First-principles data

With rev-vdW-DF2, we obtain for Ti$_2$Al$_3$Pt$_3$ [R$\bar{3}$m] (1:1 superlattice) a formation energy of -0.8 eV/atom.
With hybrid DFT (HSE06), we obtain for Mo2RhCu5 [Amm2] a density of states within about 0.4 eV of the Fermi level of 0.520 states/eV per atom.
With PET-OMat-S (machine-learned potential), we obtain for VPd$_2$Pt$_2$ [P4/n] (2:2 superlattice) a formation energy of -0.3 eV/atom.
Calculations on Pt$_4$CuAl$_3$ [Pmmm] with DFT (PBEsol) yield a volume of 14 Å³/atom.
Calculations on MgSiSb2 [I-42d] with hybrid DFT (HSE06) yield a formation energy of -0.1 eV/atom.
With hybrid DFT (HSE06), we obtain for chalcopyrite-type ZnSiP$_2$ a formation energy of -0.4 eV/atom. Experimentally, it has a formation enthalpy of -123.9 kJ/mol.
With DFT (PBEsol), we obtain for LuScSe$_2$ [P$\bar{6}$m2] (2:2 superlattice) a density of states within about 0.4 eV of the Fermi level of 0.417 states/eV per atom.
Calculations on Sr$_3$CaCuAgSb$_2$ [Pm] (2:2 superlattice) with DFT (PBEsol) yield a formation energy of -0.6 eV/atom.